First-principles data

IGZO [No. 10], gallium–oxygen divacancy (V_Ga–V_O), Ga and Zn ordered in rows, charge 0, spin 1/2, on the O site with 2 Ga and 2 Zn at a mean 1.99 Å, about C1 symmetry, nucleus: Ga with 5 O at 1.88 to 2.12 Å, 3.86 Å from the atom with the most spin by DD-PBE0 on HSE06 geometries → e²qQ/h for ⁶⁹Ga 13.4 MHz, integrated spin magnetization in the atom's Voronoi volume 0.001 electrons